Calculations on a thin film exposing the (110) face of Ca$_3$Mg$_2$Al (about 11 Å thick, with La for the outermost Ca) with DFT-r2SCAN yield a density of states within about 0.2 eV of the Fermi level of 0.819 states/eV per atom.
With r2SCAN+D3(BJ)-ATM, we obtain for the (010) facet of YbPtGe (space group Pnma, #62) (4.4 Å film) a density of states within about 0.2 eV of the Fermi level of 2.888 states/eV per atom.
Calculations on the (100) facet of LuAu$_4$ (space group I4/m, #87) (9.9 Å film) with WC yield a density of states within about 0.2 eV of the Fermi level of 0.382 states/eV per atom.
With DFT-PBEsol, we obtain for the (100) facet of ordered Ta$_{0.75}$Nb$_{0.25}$P (space group Imm2, #44) (6.6 Å film) a density of states within about 0.2 eV of the Fermi level of 0.569 states/eV per atom.